Simulation summary

W2SiS6 (#164) (temperature: 300) was studied in Boltzmann equation in r2SCAN+rVV10, where its mean lattice thermal conductivity in r2SCAN (with dispersion forces for layers and chains) at 300 K equals 83.2 W/(m K), its lattice thermal conductivity in its worst direction at 300 K by the Boltzmann equation in r2SCAN equals 0.99 W/(m K), its ratio of the best direction's lattice thermal conductivity to the worst's at 300 K by the Boltzmann equation in r2SCAN equals 125.95, its mean width of the phonons, as a share of their frequency, at 300 K by the Boltzmann equation in r2SCAN equals 0.40 % and its share of the lattice thermal conductivity that is tunnelling between modes at 300 K by the Boltzmann equation in r2SCAN equals 0.00 %.